Calculated properties

clean Cu(111), surface Cu atom (bonded to 9 Cu, and to N of the adsorbate; 0.2 Å above the adsorbate-free surface's top heavy atom) beside intact adsorbed HNEt2, surface coverage 1.14 nm⁻²
functional: RPBE ΔSCF on r2SCAN+rVV10 geometries
remark: its lab check passed, but had no case like this
core-level Cu 2p3/2 binding energy (from the Fermi level, calibrated to one measured line): 932.48 eV
core-level Cu 2p3/2 binding-energy shift (relative to the substrate's own line): -0.33 eV